{"formula": "triclinic AgCd₄Al(BF₄)₄F₁₂", "sg": "P1̄, no. 2", "case": "(001) slab", "xc": "HSE06, as a correction to r2SCAN+rVV10", "ionization energy (HSE06) [eV]": 12.22, "HSE06 electron affinity of the most stable surface [eV]": 10.33}
{"formula": "HfN2", "sg": "R-3m", "case": "no spin", "xc": "r2SCAN meta-GGA", "volume per atom [Å^3/atom]": 12}